DFT results

According to HSE06, SnGe2SiSe8 (P2) has a computed VBM–CBM gap of 2.66 eV.
According to MS-B86bl, a (110)-oriented surface of Zr₃Au (P4/mmm, No. 123) (4.5 Å thick film) has an electronic DOS in a window of about ±0.2 eV centered on the Fermi energy of 1.373 states/eV per atom.
At the PBEsol level, a Ba atom occupying a Cs lattice site in Cs₂CaCd₂Te₄ (P1̄, No. 2) (1 of 8 replaced) shows a substitution energy E_sub of -0.04 eV.
According to r²SCAN+SOC, the neutral Sb self-interstitial in NiAu₂Sb₆ (P3̄1m, No. 162) (supercell of 27 atoms) has an electronic DOS in a window of about ±0.4 eV centered on the Fermi energy of 0.480 states/eV per atom.
At the PBEsol level, a (100)-oriented surface of Y₂Au₂Pb (P4₂/mnm, No. 136) (4.0 Å thick film) shows a vacuum work function of 3.87 eV.
At the HSE06 level, a (010)-oriented surface of PbSnSTe (Cm, No. 8) (10.7 Å thick film) shows an average distance from each atom to its closest neighbor of 2.750 angstrom, a separation of the film's two opposite outermost atomic planes of 8.965 angstrom and a shortest interatomic distance of 2.429 angstrom.
According to r²SCAN, a Sc atom occupying a Ca lattice site in CaIn₃ (P6₃/mmc, No. 194) (1 of 6 replaced) has an electronic DOS in a window of about ±0.4 eV centered on the Fermi energy of 0.460 states/eV per atom.
At the PET-MAD-S 1.6 (machine-learned potential) level, a Cd atom occupying an Ag lattice site in PtAg₃ (Pm3̄m, No. 221) (1 of 24 replaced) shows a substitution energy E_sub of -0.77 eV.
At the revTPSS level, a neutral interstitial O atom in BaMg₂Sb₂ (C2/c, No. 15) (40-atom supercell, referenced to the pure elements) (remark: doubtful: it includes the strain energy of another functional's geometry) shows an E_f of -2.60 eV.
At the r²SCAN+SOC level, a Cd atom occupying an In lattice site (site 7 of 8) in In₈P₄As₃Sb (Cm, No. 8) (1 of 16 replaced) (remark: doubtful: it includes the strain energy of another functional's geometry) shows a substitution energy E_sub of 0.68 eV.
At the PET-OMat-S (machine-learned potential) level, PdPS (P2₁3, No. 198) shows a lowest ω_opt(Γ) (< 0 if imaginary) of 108.6 1/cm.
At the HISS level, a (100)-oriented surface of Rh₂PtIn (I4/mmm, No. 139) (8.0 Å thick film) (remark: doubtful: it includes the strain energy of another functional's geometry) shows a specific surface energy of 1.83 J/m².